Ta_i in tetragonal Ta2Si (space group No. 140) was studied in r²SCAN + transition-state theory with r²SCAN vibrations (remark: this method missed its lab check on diffusion in compounds; its lowest form is Ta on Si's site plus Si interstitial), where its log10 of the defect's own diffusion coefficient in cm²/s at 300 °C (along c) equals -15.5. Within PBEsol at r²SCAN's lattice, H_i-Vac_O in sinoite (Si2N2O) (charge +1, Cs symmetry, local vibrational mode: the 2nd highest of 2, a bend or wag of H across its bonds to Si and Si, in a phonon gap) (remark: its lab check passed, but had no case like this; the H fills the vacancy) is found to have a harmonic wavenumber of 806 cm-1. Within ωB97M-V//ωB97X-D3(BJ), the gas-phase dissociative electron attachment e⁻ + Hguan → CH3CHNC(N(CH3)2)NHCH(CH3)2 + CH3⁻ (parent molecule: N,N'-diisopropyl-N'',N''-dimethylguanidine) (remark: not checked against measurements) is found to have a thermochemical threshold energy at 0 K of 3.19 eV. An O atom (bonded to 2 Ga and 1 Zn; 2.64 Å from the defect) at interstitial H (charge +1; as a hydroxyl; nearest metals In at 2.4 Å, Ga at 2.5 Å, Ga at 2.6 Å, Ga at 2.8 Å and Ga at 3.0 Å) in non-crystalline In–Ga–Zn oxide with [In]:[Ga]:[Zn] = 1:4:1 was studied in r2SCAN (remark: not checked against measurements; a learned potential made the glass; without the cell's charged background, about 0.2 eV higher per unit of positive charge; with the core hole its sign may differ), where its initial-state O 1s binding-energy shift (relative to its element's mean in the defect-free film) equals -0.09 eV and its initial-state O 1s binding-energy shift (relative to the same atom without the defect) equals 0.23 eV. Within LDA, Al+W co-substituted ZrO2 with the tetragonal P42/nmc structure (cation-site fractions: 12.5% Al, 6.25% W) (cell and ions relaxed to zero stress, single Zr26Al4W2O64 SQS cell) (remark: not checked against measurements; the tetragonal cell is distorted, and is tetragonal only on average) is found to have a mean optical permittivity of 5.39. The reaction [C2H3O2]* + MoOF4 → F* + [C2H3O2]MoOF3 at a full inhibitor layer of acetic acid (bound by AcOH + OH* → C2H3O2* + H2O; 3.4 per nm²), less one molecule per cell, on a-SiO2 with an OH site density of 4.1 sites/nm² (supercell area 1.45 nm², p_gas = 10 Pa) was studied in transition-state theory on ωB97M-V//r²SCAN+rVV10 (remark: not checked against measurements; from a constrained structure, not a true saddle; one patch of a glass that a learned potential made; the slab has a lower form; with estimated vibrations), where its log10 of the net rate per site in s⁻¹, ignoring competing reactions (250 °C) equals 3.3, its log10 of the net rate per site in s⁻¹, ignoring competing reactions (400 °C) equals 2.4 and its log10 of the net rate per site in s⁻¹, ignoring competing reactions (550 °C) equals 1.9. Within scalar-relativistic r²SCAN, a single gas-phase pair of neutral B and Ge atoms (screened-to-unscreened ratio of the internuclear potential, for the lowest state found) (remark: not checked against measurements) is found to have a screening function (0.1 Å apart) of 0.484, a screening function (0.125 Å apart) of 0.420, a screening function (0.15 Å apart) of 0.364, a screening function (0.2 Å apart) of 0.275, a screening function (0.25 Å apart) of 0.213 and a screening function (0.3 Å apart) of 0.171. Within scalar-relativistic ωB97M-V, an isolated pair of neutral Rh and Os atoms (lowest electronic state found, head-on collision, by centre-of-mass energy) (remark: not checked against measurements) is found to have a distance of closest approach (at 300 eV) of 0.955 Å, a distance of closest approach (at 1000 eV) of 0.729 Å and a distance of closest approach (at 3000 eV) of 0.536 Å. [Cu(C5H8NO2)(H2O)] in aqueous solution (T-shaped, singlet, ligand bound by 1 amine N and 1 carboxyl O; ligand, in any protonation state: L-prolinate) was studied in B3LYP-D4/C-PCM with 12 explicit outer waters, where its mean bond length from Cu to the ligand's amine N equals 1.958 Å, its mean bond length from Cu to the ligand's carboxyl O equals 2.312 Å, its mean bond length from Cu to water equals 1.926 Å, its number of hydrogen bonds donated to the outer waters equals 3 and its number of hydrogen bonds accepted from the outer waters equals 4. Within PBEsol, the step along [1-10] on the (110) surface of W (space group Im-3m) (unreconstructed, one layer high) (remark: not checked against measurements; not resolved from the numerical error) is found to have a step-step repulsion coefficient A (in an energy per length of A/w² for terraces of width w) of -129 meV Å. ruthenium cluster (n = 4) on a bare ZrN(100) substrate (lowest-energy structure found, unreacted with the surface) was studied in RPBE (remark: the same calculation in r2SCAN+rVV10 missed its lab check; the program warned about an electronic state), where its energy to detach one atom as an isolated adatom equals 0.49 eV. the reaction Ni(acac)2* → Ni(acac)* + acac* on Al/Ni-terminated NiAl(110) (acac: acetylacetonate) was studied in r²SCAN+rVV10//rev-vdW-DF2 (remark: this method puts whole depositions too far uphill), where its reaction energy (each species adsorbed separately) equals -0.26 eV.